Crystal  Space group  Case  Functional  Remark  Maximum zone-center phonon frequency (no LO-TO splitting) [cm-1]
Pb2Zn3CdO6  #5  -  r²SCAN  without LO-TO splitting  587
D03 Fe3Ga  -  P = 6 GPa  PET-OMat-S (machine-learned potential)  without LO-TO splitting  296
BaScZn4  #47  -  r²SCAN  without LO-TO splitting  220
CdIn2SiN4  #121  -  r²SCAN  without LO-TO splitting  790
Ga4TeSe2S  #6  -  HSE06+D3(BJ)  without LO-TO splitting  342
In4AsSb3  Pmm2  -  r²SCAN  without LO-TO splitting  203
ordered GaAs0.25Sb0.75  #121  -  LDA  without LO-TO splitting  249
NaLuTe2  #166  -  GGA-PBEsol  without LO-TO splitting  159
KLi2VO4  #121  P = 2.5 GPa  GGA-PBEsol  without LO-TO splitting  827
Pb3Sn2SeTe4  #107  P = 1.5 GPa  r²SCAN  without LO-TO splitting  127
VIr3  Pm-3m  -  GGA-PBEsol  without LO-TO splitting  185
AgTaCl6  #148  under biaxial strain of +1.5% in the (0001) plane, other dimensions fixed  r²SCAN  without LO-TO splitting  374
Ti2HgCl4  #12  P = 2 GPa  r2SCAN+rVV10  without LO-TO splitting  406
Mg2Rh  #15  -  PET-OMAD-S (machine-learned potential)  without LO-TO splitting  381
CsZn2GaSe4  #23  -  LDA  without LO-TO splitting  340
LaCu2InO4  #164  under biaxial strain of -1.5% in the (0001) plane  HISS+SOC  without LO-TO splitting  738
Pd3AgCu2  #164  sheared by +2.4% between the [11-20] and [0001] axes  EAM (force field)  without LO-TO splitting  235
AlB3N4  P-43m  +1.5% uniaxial strain along [111]  r²SCAN  without LO-TO splitting  1036
Na2SbO3F  #107  -  SevenNet-0 (machine-learned potential)  without LO-TO splitting  724
V2SiMoC4  P3m1  -1% biaxial strain in the (0001) plane  r²SCAN  without LO-TO splitting  762
Nb4S5Se3  P3m1  -  r2SCAN+D3(BJ)  without LO-TO splitting  387
V5Al  #65  -  GGA-PBEsol  without LO-TO splitting  390
Ti4S2Se5Te  #156  -  r2SCAN+D3(BJ)  without LO-TO splitting  354
Pd2PtCu  #123  -  PBEsol+SOC  without LO-TO splitting  237
In2GaPSb2  #119  -  PET-OMAD-S (machine-learned potential)  without LO-TO splitting  284
ordered AlAs0.25Sb0.75  #156  -  GGA-PBEsol  without LO-TO splitting  352
CdZn3SeTe3  Amm2  -  GGA-PBEsol  without LO-TO splitting  182
ZrTaN2  #164  -  PET-OMAD-S (machine-learned potential)  without LO-TO splitting  716
Ag5Cu3  #123  under uniaxial strain of +0.75% in the [110] direction  EAM (force field)  without LO-TO splitting  232
Ba2CuSe3  #71  -  optB88-vdW  without LO-TO splitting  219
ordered Sn0.5Ge2.5C  #160  under biaxial strain of -1.5% in the (0001) plane  PET-OMAD-S (machine-learned potential)  without LO-TO splitting  795
Cs2AlH5  #123  -  HSE12  without LO-TO splitting  1526